We ran r2SCAN+rVV10 on CuGa3P2S2 (P-4m2) and found that its D_calc is 4.30 g/cm^3, its decomposition energy ΔEd (compound minus competing phases) is 15 meV per atom and its atomization energy per atom is 3.91 eV per atom.

When tetragonal PtTeI (P42/mmc, #131) is calculated with r2SCAN+rVV10, the D_calc is 8.46 g/cm^3, the decomposition energy ΔEd (compound minus competing phases) is -38 meV per atom, the atomization energy per atom is 3.71 eV per atom and the DOS at the Fermi level is 0.28 per eV per atom.

We ran DFT-r2SCAN on tetragonal YHgTlPb (P42/mmc, #131) and found that its D_calc is 11.13 g/cm^3, its decomposition energy ΔEd (compound minus competing phases) is 10 meV per atom, its atomization energy per atom is 2.75 eV per atom and its DOS at the Fermi level is 0.44 per eV per atom.

When orthorhombic PaIrGa2 (Cmcm, #63) is calculated with DFT-r2SCAN, the D_calc is 12.93 g/cm^3, the decomposition energy ΔEd (compound minus competing phases) is 56 meV per atom, the atomization energy per atom is 5.50 eV per atom and the DOS at the Fermi level is 0.29 per eV per atom.

We ran DFT-PBEsol on cubic FeSi (Pm-3m, #221) and found that its D_calc is 6.84 g/cm^3 and its DOS at the Fermi level is 0.23 per eV per atom. In experiments on FeSi (P213), the density is 6.1 g/cm³.

When WSI (F-43m) is calculated with DFT-r2SCAN, the D_calc is 8.01 g/cm^3, the decomposition energy ΔEd (compound minus competing phases) is 76 meV per atom and the atomization energy per atom is 4.57 eV per atom.

When LiPdCu4 (Cmmm) is calculated with DFT-r2SCAN, the D_calc is 8.42 g/cm^3, the decomposition energy ΔEd (compound minus competing phases) is 9 meV per atom, the atomization energy per atom is 3.67 eV per atom and the DOS at the Fermi level is 0.26 per eV per atom.

When CaMgN2H2 (P3m1) is calculated with DFT-r2SCAN, the D_calc is 2.42 g/cm^3, the decomposition energy ΔEd (compound minus competing phases) is 156 meV per atom and the atomization energy per atom is 3.68 eV per atom.

When L12 FeNi3 (Pm-3m) is calculated with DFT-PBE, the D_calc is 8.65 g/cm^3, the decomposition energy ΔEd (compound minus competing phases) is -56 meV per atom, the atomization energy per atom is 4.89 eV per atom and the DOS at the Fermi level is 0.80 per eV per atom.

We ran r2SCAN+rVV10 on Ca2BCF3 (P4/nbm) and found that its D_calc is 3.11 g/cm^3, its decomposition energy ΔEd (compound minus competing phases) is 4 meV per atom and its atomization energy per atom is 5.93 eV per atom.

We ran r2SCAN+rVV10 on hexagonal LiCaP (P63/mmc, #194) and found that its D_calc is 2.27 g/cm^3, its decomposition energy ΔEd (compound minus competing phases) is 28 meV per atom and its atomization energy per atom is 3.65 eV per atom.

We ran DFT-r2SCAN on tetragonal Sc3IF8 (I4mm, #107) and found that its D_calc is 3.14 g/cm^3, its decomposition energy ΔEd (compound minus competing phases) is 60 meV per atom and its atomization energy per atom is 5.58 eV per atom.

We ran r2SCAN+rVV10 on tetragonal TlFeS2 (I-4m2, #119) and found that its D_calc is 6.07 g/cm^3, its decomposition energy ΔEd (compound minus competing phases) is 38 meV per atom and its atomization energy per atom is 3.88 eV per atom. Experiment gives TlFeS2 (raguinite) a density of 6.33 g/cm³ (from X-ray cell).

When orthorhombic ScOF (Imma, #74) is calculated with DFT-r2SCAN, the D_calc is 3.17 g/cm^3, the decomposition energy ΔEd (compound minus competing phases) is 142 meV per atom and the atomization energy per atom is 6.52 eV per atom.

We ran r2SCAN+rVV10 on CuHfTaSe5 (Cmc21) and found that its D_calc is 7.16 g/cm^3, its decomposition energy ΔEd (compound minus competing phases) is 40 meV per atom, its atomization energy per atom is 5.07 eV per atom and its DOS at the Fermi level is 0.12 per eV per atom.

When tetragonal SrAg5In (I-4m2, #119) is calculated with DFT-r2SCAN, the D_calc is 8.39 g/cm^3, the decomposition energy ΔEd (compound minus competing phases) is 9 meV per atom, the atomization energy per atom is 2.85 eV per atom and the DOS at the Fermi level is 0.37 per eV per atom.

We ran r2SCAN+rVV10 on rhombohedral BaSiF6 (R-3m, #166) and found that its D_calc is 4.53 g/cm^3, its decomposition energy ΔEd (compound minus competing phases) is -183 meV per atom and its atomization energy per atom is 5.44 eV per atom. When it is measured, the density is 4.29 g/cm³ (rhombohedral).

We ran r2SCAN+rVV10 on CsTh2S6 (Imm2) and found that its D_calc is 5.38 g/cm^3, its atomization energy per atom is 5.37 eV per atom and its DOS at the Fermi level is 0.094 per eV per atom.

When Zr3Ni (Cmcm) is calculated with DFT-r2SCAN, the D_calc is 6.93 g/cm^3, the decomposition energy ΔEd (compound minus competing phases) is 5 meV per atom, the atomization energy per atom is 5.65 eV per atom and the DOS at the Fermi level is 1.11 per eV per atom.

We ran r2SCAN+rVV10 on cubic PtGeTe (P213, #198) and found that its D_calc is 10.65 g/cm^3, its decomposition energy ΔEd (compound minus competing phases) is 24 meV per atom and its atomization energy per atom is 4.71 eV per atom.

We ran DFT-r2SCAN on hexagonal Sc(IO3)3 (P63, #173) and found that its D_calc is 4.56 g/cm^3, its decomposition energy ΔEd (compound minus competing phases) is 13 meV per atom and its atomization energy per atom is 3.56 eV per atom.

We ran DFT-r2SCAN on cubic Sc3BSb (Pm-3m, #221) and found that its D_calc is 4.48 g/cm^3, its decomposition energy ΔEd (compound minus competing phases) is 59 meV per atom, its atomization energy per atom is 4.92 eV per atom and its DOS at the Fermi level is 0.51 per eV per atom.

We ran r2SCAN+D4 on orthorhombic HfPI (Pmmn, #59) and found that its D_calc is 6.30 g/cm^3 and its decomposition energy ΔEd (compound minus competing phases) is 89 meV per atom.

We ran r2SCAN+rVV10 on cubic K2SiF6 and found that its D_calc is 2.93 g/cm^3, its decomposition energy ΔEd (compound minus competing phases) is 5 meV per atom and its atomization energy per atom is 4.79 eV per atom. Measurements on it find a density of 2.66 g/cm³ (cubic).